Simulation summary

Within TASK, Ga₂Al₂PAs₃ in Pmm2 is found to have a calculated band gap of 2.12 eV.
LaSc₃As₂P₂ in Cmm2 (2 + 2 superlattice) was studied in HSE06 hybrid DFT, where its calculated band gap equals 0.00 eV.
Within r2SCAN meta-GGA, MoWIrCo in P4/mmm (2 + 2 superlattice) is found to have a calculated band gap of 0.00 eV.
Within r²SCAN+D3(BJ), Ge2BiAsSe2 in Cm (1 + 1 superlattice) is found to have a calculated band gap of 0.00 eV.